DFT results

| Crystal | Space group | System | Method | Remark | Surface energy γ [J m⁻²] |
|---|---|---|---|---|---|
| Fe<sub>5</sub>Pt(041) slab | Cmmm | - | DFT (r2SCAN) | - | 2.5 |
| LiGeSbTe<sub>3</sub>(11-20) slab | P3m1 | - | r2SCAN+rVV10 | - | 0.5 |
| Ba<sub>3</sub>PdCd<sub>3</sub>(001) slab | Imm2 | - | DFT-PBEsol | - | 0.3 |
| AgZnInSe<sub>3</sub>(001) slab | Cm | - | r2SCAN+rVV10 | - | 0.5 |
| Fe<sub>8</sub>Al(3-2-12) slab | R-3 | - | DFT (r2SCAN) | - | 2.6 |
| GaAl4Sb5 | Imm2 | (152) surface | DFT (r2SCAN) | - | 0.6 |
| Sr2IrTaO6 | C2/m | (11-2) surface | DFT (r2SCAN) | - | 1.7 |
| Sr2WO5 | Pnma | (001) surface | DFT (r2SCAN) | - | 0.7 |
| NaGd<sub>2</sub>CuS<sub>4</sub>(010) slab | Cmcm | - | DFT (r2SCAN) | - | 0.6 |
| Ca<sub>2</sub>Pt<sub>7</sub>InAs<sub>3</sub>(118) slab | I-4m2 | - | DFT (r2SCAN) | - | 1.0 |
| Cu<sub>2</sub>SnSeS<sub>2</sub>(001) slab | Cmc2<sub>1</sub> | - | DFT (r2SCAN) | - | 0.3 |
| Sr<sub>2</sub>VCl<sub>6</sub>(10-2) slab | P2<sub>1</sub>/c | - | DFT (r2SCAN) | - | 0.2 |
| HfWRe | Imma | (101) surface | DFT (r2SCAN) | - | 3.3 |
| SrGa(HAsO4)(AsO4)·2H2O | P21 | (100) surface | r2SCAN+rVV10 | - | 0.8 |
| SrPtZn(112) slab | Cmcm | - | DFT (r2SCAN) | - | 0.8 |
| NbSe<sub>2</sub>Br<sub>2</sub>(001) slab | P-1 | - | r2SCAN+rVV10 | - | 0.1 |
| CeAg₂Si₂ (112) | No. 139 | - | DFT (r2SCAN) | - | 1.2 |
| Cu<sub>2</sub>GeTeS<sub>2</sub>(101) slab | Imm2 | - | r2SCAN+rVV10 | may be polar | 0.5 |
| Li3Mg5PbBi3 | R3m | (0001) surface | DFT (r2SCAN) | may be polar | 0.4 |
| Sr3SiO5 | I4/mcm | (100) surface | DFT (r2SCAN) | - | 1.1 |
| MnRhGe(101) slab | Ima2 | - | DFT (r2SCAN) | - | 1.4 |
| MnAu(211) slab | P4/mmm | - | DFT (r2SCAN) | - | 1.3 |
| anti-NiAs-type niobium nitride(20-23) slab | - | - | DFT-PBEsol | - | 2.7 |
| ZrSnS3 | Pnma | (101) surface | r2SCAN+rVV10 | - | 0.3 |
| Sc<sub>2</sub>Mg<sub>2</sub>Ru(001) slab | I4/mmm | - | DFT (r2SCAN) | - | 0.8 |
| SmCdGa(10-10) slab | P-62m | - | DFT (r2SCAN) | - | 1.3 |
| Heusler Ni<sub>2</sub>HfAl(111) slab | - | nonmagnetic calculation | DFT (r2SCAN) | - | 2.3 |
| pyrochlore Lu<sub>2</sub>V<sub>2</sub>O<sub>7</sub>(110) slab | Fd-3m | - | r2SCAN+U+rVV10 | - | 1.5 |
| Sr2NiWO6 | I4/m | (101) surface | r2SCAN+U | may be polar | 1.8 |
| Pd<sub>5</sub>Al<sub>2</sub>Si(110) slab | Pbam | - | DFT (LDA) | - | 1.8 |
| CaNbO3 | Pnma | (101) surface | DFT (r2SCAN) | - | 1.4 |
| cubic potassium aluminate(110) slab | - | - | DFT (r2SCAN) | perhaps lowered by a distortion | 1.1 |